First-principles data

1. rhombohedral CdAlPSe [R3m, No. 160]: r²SCAN m_e* 0.15 m0
2. monoclinic K2Na2PbO4 [C2/m, No. 12]: PBEsol m_e* 0.35 m0
3. rhombohedral Na2YAgI6 [R3, No. 146]: LDA m_e* 1.01 m0
4. monoclinic Ca3In2As4 [C2/m, No. 12]: r²SCAN m_e* 0.32 m0
5. monoclinic ordered LaLuS2Te0.5Se0.5 [C2, No. 5]: r²SCAN m_e* 0.56 m0
6. MgIn2SnN4 [I-42m]: N12 m_e* 0.06 m0
7. Ca2Sc3GaTe8 [Pm]: r²SCAN m_e* 0.71 m0
8. K2AgPO4 [I-42m]: r²SCAN m_e* 0.49 m0
9. tetragonal Fr2RbBiH2F4 [I4/mmm, No. 139]: r²SCAN m_e* 0.83 m0
10. Li2BaSrAs2 [P-3m1]: r²SCAN m_e* 0.47 m0
11. cubic Ca2BrF3 [Pn-3m, No. 224]: r²SCAN m_e* 0.54 m0
12. monoclinic NaLiCdO2 [C2/m, No. 12]: r2SCAN+D3(BJ) m_e* 0.36 m0
13. cubic HfRhP [F-43m, No. 216]: rSCAN m_e* 0.65 m0
14. Al2BP2As [P3m1]: WC m_e* 0.34 m0
15. rhombohedral ordered Mg0.2Zn0.8Se0.6Te0.4 [R3m, No. 160]: r2SCAN+rVV10 m_e* 0.14 m0
16. CsZnGaF6 [P312]: PBEsol m_e* 0.56 m0
17. trigonal CsKAsH [P3m1, No. 156]: r²SCAN m_e* 0.31 m0
18. MgCdSSe [P3m1], at 1.5 GPa: WC m_e* 0.16 m0
19. MgMoO4 [Cmcm]: LDA (remark: doubtful) m_e* 3.04 m0
20. rhombohedral Na2TlInF6 [R3, No. 146]: r²SCAN m_e* 0.80 m0
21. orthorhombic ordered Ba0.5Sr0.5O2 [Cmmm, No. 65]: LDA m_e* 0.57 m0
22. orthorhombic YMoN3 [Ama2, No. 40]: r²SCAN (remark: doubtful) m_e* 0.69 m0
23. Cu3Sc3SeS5 [P31m]: PBEsol (remark: doubtful) m_e* 1.32 m0
24. triclinic K4PtP2S8 [P-1, No. 2]: r²SCAN (remark: doubtful) m_e* 1.68 m0